First-principles data

α-quartz SiO2 [P3221], Al on Si's site next to interstitial F, net spin 1 μB at charge +1 and 0 μB at charge 0 by r2SCAN (remark: the same atoms are lower as another defect; one charge would lose its carrier to a band; depends on the cell's size; such values missed their lab check) => effective phonon energy (charge +1, along the +1/0 configuration coordinate) 23 meV, relaxation energy (charge 0, from the geometry of charge +1) 0.47 eV, Huang Rhys factor (charge 0, from the geometry of charge +1) 7.1, effective phonon energy (charge 0, along the +1/0 configuration coordinate) 32 meV, emission width at 0 K (electron capture at charge +1) 0.51 eV
aqueous species Al(C₂H₄NO₂)(H₂O)₄²⁺, octahedral, singlet, ligand bound by 1 amine N and 1 carboxyl O; ligand, in any protonation state: glycinate by ωB97M-V/SMD//B3LYP-D4 with no outer waters => Wiberg bond order from Al to the ligand's carboxyl O 0.45, Wiberg bond order from Al to the ligand's amine N 0.37, lowest Wiberg bond order from Al to water 0.36, highest Wiberg bond order from Al to water 0.37
Al2O3 on Al0.25Ga0.75N(0001), O atom (bonded to 3 Al at 1.76 to 2.04 Å; 2.1 Å from the defect's centre; 3.1 Å into the amorphous Al2O3 from the interface at the Ga face (0001) of Al0.25Ga0.75N) at an O vacancy (charge +2; 3.6 Å into the amorphous Al2O3 from the interface at the Ga face (0001) of Al0.25Ga0.75N) in a stack by r2SCAN ΔSCF on HSE06 geometries (remark: atoms' shifts narrowly missed their lab check; one small model of the interface; the glass has partly ordered; includes a wider rearrangement of the stack) => core-level O 1s binding-energy shift (relative to the same atom without the defect) 1.03 eV
O vacancy near the interface of SiO₂-on-Si(001) (structure model 3), 1.8 Å into the amorphous SiO₂ from interface 1, site bonded to 2 Si, EF at the VBM of Si, vs. O₂ molecules by r2SCAN (remark: one site in one model; not checked against measurements) => formation energy (charge 0) 5.32 eV
near-interface H interstitial at SiO₂ on GaN(11̄00), d = 2.9 Å from interface 2 into a-SiO₂, bonding: 1 O (q = +1), 2 Ga (q = -1) by TASK (remark: one site in one model; one charge is only metastable; its depth differs with its charge; the same calculation in HSE06 missed its lab check) => transition level above valence band of GaN (+1/0) 4.16 eV, transition level above valence band of GaN (+1/-1) 3.13 eV
second transition state in the aqueous cleavage of the Si-H bond of Si(SiH3)2(OH)-H (a cluster model of silicon) by NH2O⁻, 3 further explicit waters, etchant at 1 mol/L, associative path; at this point: Si-H breaks and 2 H transfers by ωB97M-V/SMD//B3LYP-D4 => Si-H Wiberg bond order (bond to the leaving group) 0.16, intrinsic atomic orbital charge on the central Si 1.00 e, intrinsic atomic orbital charge on the leaving H -0.34 e
ScAl₇N₈ [Cm], point defect Mn_Sc, atomically ordered alloy by DD-RSH-CAM (remark: this method missed its lab check on levels) => zero phonon line (electron capture at charge 0) 3.45 eV, relaxation energy (electron capture at charge 0) 0.91 eV, mean phonon energy (electron capture at charge 0) 88 meV, lower bound on the Huang Rhys factor (electron capture at charge 0) 10.3, classical barrier to nonradiative capture (electron capture at charge 0) 1.77 eV, emission peak if radiative (electron capture at charge 0) 2.54 eV
rutile SnO2 [P42/mnm], W on Sn's site, charge +1, spin 1/2, about D2h symmetry, nucleus: Sn with 6 O at 2.05 to 2.10 Å, 3.22 Å from the atom with the most spin, mean of 2 alike by r2SCAN on HSE06 geometries (remark: sensitive to the k-mesh; the isotropic part lacks core polarization) => isotropic ¹¹⁹Sn hyperfine coupling a -1611 MHz, axial ¹¹⁹Sn hyperfine coupling b (A∥ = a + 2b) -16.6 MHz
uncoated TiN(100) substrate, ordered monolayer of the thiol C6H5F9S (R-SH → RS* + ½ H2, R = 1H,1H,2H,2H-perfluorohexyl), areal density 3.2 nm⁻², 2-molecule supercell by optB88-vdW on rev-vdW-DF2 geometries (remark: not checked against measurements; noisy by about 0.05 eV) => work function of the uncoated surface 3.19 eV
interstitial F in a non-crystalline In-Ga-Zn mixed oxide (In:Ga:Zn = 1:4:1 by moles of metal), site where it relaxes to a fluoride ion in the -1 charge state, F coordinated to Ga (1.83 Å) and Zn (2.46 Å), Fermi level at the CBM, relative to ½F₂ by HSE06 (relaxed in HSE06) (remark: a learned potential made the glass; not checked against measurements; one site in one model) => formation energy (charge -1) -3.98 eV
amorphous GaZnO_x (Ga/Zn = 5/1), O atom (bonded to 2 Ga and 1 Zn at 1.83 to 2.00 Å) (the lower in coupling of 2 such), pristine, quenched model 5 by r2SCAN (remark: such values missed their lab check; a learned potential made the glass) => quadrupole coupling C_Q of ¹⁷O -5.32 MHz, field-gradient asymmetry η 0.85
one P atom on free-standing monolayer 1H-MoS2 with O in place of one S of the upper face, at the transition state for passing through by r2SCAN+rVV10 (remark: bonds of the sheet break open) => deformation energy of the sheet 6.52 eV, net spin moment 1 μB
Si₃N₄ layer on the (111) surface of silicon, N atom (bonded to 3 Si at 1.76 to 1.80 Å; 5.1 Å from the defect's centre; 2.9 Å into the amorphous Si3N4 from the other interface) at an N vacancy (charge 0; spin moment 1 μB; 4.2 Å into the amorphous Si3N4 from the interface) in a stack by HSE06 ΔSCF (remark: atoms' shifts narrowly missed their lab check; one small model of the interface; the mean of any spin-split line; atoms move off their sites) => core-level N 1s binding-energy shift (relative to the same atom without the defect) 2.47 eV
amorphous Ga2O3, O atom (neighbours Ga at 1.85 Å (which has 5 O), Ga at 1.89 Å (4 O), Ga at 1.90 Å (5 O); 2.39 Å from the defect) at an O vacancy (charge +2; the missing O was bonded to 4 Ga; nearest metals Ga at 2.0 Å, Ga at 2.1 Å, Ga at 2.5 Å, Ga at 2.7 Å and Ga at 3.1 Å), 1 eV broadening, energy scale calibrated to ZnO's measured peak by LAK with a full core hole on r2SCAN geometries (remark: not checked against measurements; a learned potential made the glass) => peak cross-section of the O K-edge absorption (1st of 3 peaks) 1.34 Mb, peak cross-section of the O K-edge absorption (2nd of 3 peaks) 0.95 Mb, peak cross-section of the O K-edge absorption (3rd of 3 peaks) 0.45 Mb
step Mo((CH₃)₃CN)2(N(CH₃)₂)2* ⟶ Mo((CH₃)₃CN)2(N(CH₃)₂)* + N(CH₃)₂* over Mo(321) bearing 5.4 × 10¹⁴ CH₃ cm⁻², slab cell with a surface area of 1.67 nm² by harmonic transition-state theory on r2SCAN+rVV10//rev-vdW-DF2 (remark: the same calculation in rev-vdW-DF2 missed its lab check on clean surfaces' barriers; the barrier may be far too high, as the path may not begin at the reactant's lowest pose; the saddle has no imaginary mode on a rigid slab; the layer rearranges into a higher form than its reference, and a lower one may exist; the search may have missed a lower arrangement of the layer; may be too fast, as any rise to the separated fragments isn't counted) => log10 of the reaction probability per collision from the gas (300 °C, if the layer doesn't block it) -0.1
2H-MoS2 [P63/mmc], N on S's site, net spin 1 μB at charge 0 and 0 μB at charge -1 by DD-r2SCAN (remark: such values missed their lab check) => relaxation energy (charge 0, from the geometry of charge -1) 0.02 eV, Huang Rhys factor (charge 0, from the geometry of charge -1) 0.70, effective phonon energy (charge 0, along the 0/-1 configuration coordinate) 29 meV, relaxation energy (charge -1, from the geometry of charge 0) 0.02 eV, Huang Rhys factor (charge -1, from the geometry of charge 0) 0.73, effective phonon energy (charge -1, along the 0/-1 configuration coordinate) 30 meV
*Ni(CH₂CHCH₂)₂ → *Ni(CH₂CHCH₂)(CH₂CHCH) + *H on NiAl(100) (Al-terminated) by r2SCAN+rVV10//rev-vdW-DF2 (remark: the same calculation in rev-vdW-DF2 missed its lab check) => activation barrier from the adsorbed reactant 0.74 eV, energy of the transition state relative to the gas-phase reactant -3.24 eV
H/Ge(110) at a coverage of one H on every top-layer Ge atom, etch step (*Ge)(*GeH)2GeCl + H2O(g) → (*Ge)(*GeH)GeCl(OH) + *GeH2 (H2O breaking the Ge-Ge chain bond), A_cell = 1.36 nm² by r2SCAN+rVV10 => length of the new Ge-O bond in the product 1.80 Å, length of the new Ge-H bond in the product 1.53 Å
interstitial O in amorphous InGaZnO4 of low density (5.53 g/cm³), Fermi level at the conduction band minimum, against ½O2 by DD-PBE0 (remark: a learned potential made the glass; not checked against measurements, and a related check on crystals missed) => standard deviation over sites of the formation energy (charge -2) 0.39 eV
cyclo[CH(SiCl)CHCHCHCH]* dissociation to cyclo[CH(Si)CHCHCHCH]* + Cl* over the Sc/Si-terminated (010) surface of ScSi (indexed with c < a < b) by RPBE//rev-vdW-DF2 (remark: not checked against measurements) => reaction energy (each species adsorbed separately) -1.76 eV
gaseous Fe(CO)3(py), name: tricarbonyl(pyridine)iron by ωB97M-V without VV10//ωB97X-D3(BJ) (remark: not checked against measurements) => mean static electronic polarizability 21.8 Å³
SiH₂Cl₂ adsorbed on silicon-terminated RhSi(011) with the MnP structure (lattice axes b < a < c) and a precoverage of 10.1 F per nm², slab cell with a surface area of 1.58 nm² by RPBE//rev-vdW-DF2 (remark: the same calculation in rev-vdW-DF2 missed its lab check on clean surfaces; the surface itself rearranges; the layer rearranges into a lower form than its reference; an adsorbed state may be short-lived; the layer has a lower arrangement that the search missed; may include a further rebuilding of the surface) => change in adsorption energy from the clean surface (positive if weaker) 0.13 eV
MoH2Cp2 adsorbed on Mo/Si-terminated tetragonal MoSi2(110) by r2SCAN+rVV10//rev-vdW-DF2 (remark: the same calculation in rev-vdW-DF2 missed its lab check on binding energies) => harmonic free energy of adsorption at 10 Pa (200 °C) -1.57 eV, harmonic free energy of adsorption at 10 Pa (300 °C) -1.30 eV, harmonic free energy of adsorption at 10 Pa (400 °C) -1.03 eV
H_fcc/Ru(0001) at θ_H = 1, surface Ru atom (bonded to 2 H and 9 Ru; level with the adsorbate-free surface's top heavy atom; one of 3 alike) beside reacted Hf(NEt2)4 (turned into C16H41HfN4 (with H from the slab, with no bond to the surface)), adsorbate coverage of 0.63 per nm² by r2SCAN+rVV10 (remark: other products may be lower) => shortest bond length Ru-H 1.88 Å, longest bond length Ru-H 1.89 Å, shortest bond length Ru-Ru 2.60 Å, longest bond length Ru-Ru 2.72 Å